| compound | case | theory | remark | Arrhenius activation energy of the surface reaction starting from the adsorbed state at 250 °C [eV] | log10 k_fwd (k_fwd in s⁻¹, adsorbed reactant) at 250 °C | log10(k_rev/s⁻¹) at 250 °C | log10 of the fraction of impinging molecules that react at 250 °C |
|---|---|---|---|---|---|---|---|
| a-SiO2 with a surface OH coverage of 4.1 per nm² | reaction Ru(chd)(CO)3 → Ru(chd)(CO)2* + CO (Ru(chd)(CO)3 = tricarbonyl(1,3-cyclohexadiene)ruthenium) at a full inhibitor layer of trimethoxy(propyl)silane (bound by Si(nPr)(OMe)3 + H* → SiC5H13O2* + CH4O; 2.8 per nm²), less one molecule per cell,, 1.45 nm² cell, gas at 10 Pa | transition-state theory on optB88-vdW//r²SCAN+rVV10 | not checked against measurements; an unconfirmed saddle; one patch of a glass that a learned potential made; the slab has a lower form; with estimated vibrations | 1.49 | -1.8 | 11.4 | -11.6 |